PW91 run on wurtzite CuI in P6_3mc, no. 186 finished: harmonic mean of the directional hole effective masses = 0.463 m_e; vs experiment: CuI (F-43m): hole mass = 1.4 m_e (from emission band temperature shift, exciton-electron collision emission)
SCAN run on TiNiSi (titanium nickel silicide) in F-43m, no. 216 finished: harmonic mean of the directional hole effective masses = 1.039 m_e